Simulation summary

theta-TaN (P-6m2), isolated Mo impurity by DFT-PBEsol -> E_sol(Mo_Ta) -0.23 eV, E_sol(Mo_Ta) at the solubility limit -0.03 eV, relaxation volume of Mo on the Ta site -1.7 Å3